Simulation summary

harmonic transition-state theory on optB88-vdW//rev-vdW-DF2 gives the surface reaction CHCHCHC* + O* ⟶ CCHCHC* + OH* on the Pt(111) slab (remark: the same calculation in rev-vdW-DF2 missed its lab check on barriers) a log10 of the forward rate constant in site⁻¹ s⁻¹ at 200 °C and unit coverages of -1.9, a log10 of the forward rate constant in site⁻¹ s⁻¹ at 300 °C and unit coverages of 0.7, a log10 of the forward rate constant in site⁻¹ s⁻¹ at 400 °C and unit coverages of 2.5 and a log10 of the reverse rate constant in s⁻¹ at 300 °C, per site at unit coverages of 0.9.

ωB97M-V/SMD//B3LYP-D4 gives Si-N hydrolysis in Si(OSiH3)(NH2)2-NHSiH3 (SiON cluster model, aqueous, NH3-assisted) (microsolvated by 3 extra waters, 1 mol/L etchant, associative route) (remark: this method missed its lab check; probably overstates the barrier, as another protonated group would leave first; ωB97M-V's Si-N barriers are far below those from measured etch rates) an activation free energy at 25 °C (largest rise from the reactants or any earlier minimum) of 53.6 kJ mol⁻¹ and a log10 of the Eyring rate constant per bond (s⁻¹) at 25 °C and 1 M etchant of 3.4.

r²SCAN predicts that Cl_O in amorphous In-Ga-Zn-O (In:Ga:Zn = 3:2:1) (on a host O site, original nearest neighbours Ga (1.86 Å), Ga (1.95 Å) and In (2.15 Å)) (remark: a learned potential made the glass; not checked against measurements; one site in one model; includes a lasting rearrangement of the glass) has a Fermi level, counted upwards from the conduction band minimum, at which the ion takes two electrons and parts into a neutral O vacancy and a distant ion (charge +1) of 1.17 eV.

r²SCAN ΔSCF on r²SCAN+rVV10 geometries gives an F atom (bonded to W; one of 6 alike) of intact adsorbed WF6 on AlN(10-10) with one NH2 on each surface Al atom and one H on each surface N atom (surface coverage 1.08 nm⁻²) (remark: not checked against measurements; at best metastable, as a reacted form is lower; a bond of the surface opens) a F 1s BE shift (reference: F attached to W in WF6 vapor) of -5.00 eV, a F 1s CLS in the initial-state approximation, relative to F bonded to W in isolated WF6 molecules of -3.75 eV and an electronic relaxation part of the fluorine 1s XPS shift, referenced to F attached to W in WF6 vapour of -1.25 eV.

r²SCAN+rVV10 gives an O atom (bonded to C, and to Pd of the surface) of intact adsorbed Mo(CO)6 on clean Pd(111) surface (surface coverage 0.95 nm⁻²) (remark: at best metastable, as a reacted form is lower) an O-C bond distance of 1.20 Å, a d(O–Pd_surf) of 2.34 Å and a height relative to the topmost heavy atom of the surface before adsorption of 2.1 Å.

PBEsol on HSE06 geometries predicts that the Va_In–Se_P pair in zinc-blende indium phosphide (charge -1, spin 1/2, about Cs symmetry, nucleus: P with 3 In at 2.51 to 2.53 Å, 4.02 Å from the atom with the most spin, mean of 2 alike) has a net spin within the atom's Voronoi cell of 0.039 electrons.

B3LYP-D4/C-PCM gives hydrolytic cleavage of the silicon–oxygen bond of the SiO2 model compound Si(OH)2F-OSi(OH)3 by H2O in an aqueous medium (6 additional explicit water molecules, pure water, associative mechanism) (remark: this method missed its lab check) a free energy difference at 25 °C between the two points that fix the ωB97M-V barrier (upper minus lower) of 60.1 kJ mol⁻¹.

HSE06-D3(BJ)//r²SCAN+rVV10 predicts that the reaction AsH3(g) + Cl* → AsH2* + HCl(g) (exchange with a surface group; the two bonds swap partners) at a surface Ge atom on Ge(110) surface covered with adsorbed chlorine (1.36 nm² supercell) (remark: not checked against measurements; includes the strain of a crowded layer) has an adsorption energy before reaction (negative if bound) of -0.20 eV, a reaction energy from separated reactants to separated products of -0.23 eV, a reaction energy ΔE, separated reactants → adsorbed products (before desorption) of -0.46 eV and a desorption energy of the gaseous product of 0.23 eV.

rev-vdW-DF2 gives the band of the bend of OH bonded to Hf and Si (one mode per cell) at the reacting site after the step Hf-O-H* + SiH(NMe2)3 → Hf-O-SiH(NMe2)2* + HNMe2 (earlier: HfCl4 binds at O-H and loses Cl as HCl, then H2O replaces the grafted group's Cl with OH, releasing HCl (three times)) on α-cristobalite SiO2(101) with 4.9 single silanols per nm² (1.6 nm² cell) (remark: not checked against measurements; the product may have lower forms) a surface-normal component of the infrared intensity per cell of 0.0 km/mol.

r²SCAN on HSE06 geometries gives the N_i–S_Si pair in diamond cubic silicon (Fd-3m) (charge 0, spin 1/2, about Cs symmetry, nucleus: Si with 1 N at 1.77 Å and 3 Si at 2.24 to 2.34 Å, 4.38 Å from the atom with the most spin) (remark: the cell is far too small for this state; the isotropic part lacks core polarization) an isotropic hyperfine constant a(²⁹Si) of -47.1 MHz and an anisotropic ²⁹Si hyperfine constant b (A∥ = a + 2b) of -1.18 MHz.

RPBE on r²SCAN geometries predicts that Sc on Ti's site in Ti2AlC (P63/mmc) (remark: not checked against measurements) has a defect formation energy of dissolved Sc, chemical potentials fixed by bulk Sc and bulk Ti of 0.74 eV.

PBE0-D3(BJ)/SMD//B3LYP-D4 with 12 explicit outer waters gives the aqueous half-reaction [Ru(NH3)4(H2O)2]⁴⁺ + e⁻ ⇌ [Ru(NH3)4(H2O)2]³⁺ (remark: the method's mean absolute error on like measurements is 0.19 V; a species often fell apart among outer waters) an E⁰ vs. standard hydrogen electrode of 1.88 V.

HSE06 on r²SCAN geometries predicts that an O atom (bonded to 3 In and 1 Zn; 3.22 Å from the defect) at an O vacancy with two H 4.3 Å away (charge 0; as two H on metals; the missing O was bonded to 4 In; the metals nearest to the vacant site are In at 2.2 Å, In at 2.7 Å, In at 2.7 Å, In at 2.9 Å and Zn at 3.0 Å) in a-InZnO (In:Zn = 1:2) (remark: such values missed their lab check; a learned potential made the glass; includes a lasting rearrangement of the glass) has a ¹⁷O C_Q of 2.21 MHz.

r²SCAN gives Cd in solid solution in divanadium nitride (V2N) (P-31m) (chemical potentials bounded by the elemental phases or spontaneous vacancy formation, competing compounds not considered) (remark: this method missed its lab check) an equilibrium Ea for V-vacancy-assisted diffusion from the ground-state site, V-rich of 5.02 eV and an equilibrium Ea for V-vacancy-assisted diffusion from the ground-state site, N-rich of 3.38 eV.

harmonic transition-state theory on r²SCAN+rVV10//rev-vdW-DF2 gives the reaction CH3F* → CH3* + F* on Al-terminated D023-ZrAl3(110) (remark: the same calculation in rev-vdW-DF2 missed its lab check on barriers) a log10 k_fwd (s⁻¹) at 200 °C of 8.2, a log10 k_fwd (s⁻¹) at 300 °C of 9.1, a log10 k_fwd (s⁻¹) at 400 °C of 9.7, a log10 of the reverse rate constant in s⁻¹ at 300 °C, per site at unit coverages of -13.4 and a log10 of the reaction probability per incident gas molecule at 300 °C of -2.9.

HSE06 predicts that the Sc_Hf–F_O pair in hafnium oxide (HfO2) (Pca21) (charge -1, spin 1/2, on the O site with 3 Hf at a mean 2.10 Å, about C1 symmetry, nucleus: Hf with 7 O at 2.04 to 2.26 Å, 3.25 Å from the atom with the most spin) (remark: hardly checked against measurements for such a metal; this charge is never the stable one; the electron may be partly the host's own; the orbital term is left out, and may be large; the isotropic part lacks core polarization) has a smallest-magnitude principal value of the ¹⁷⁷Hf hyperfine tensor of -6.75 MHz, a ¹⁷⁷Hf principal hyperfine coupling constant (middle by magnitude) of -10.9 MHz and a ¹⁷⁷Hf A-tensor eigenvalue of largest magnitude of 16.1 MHz.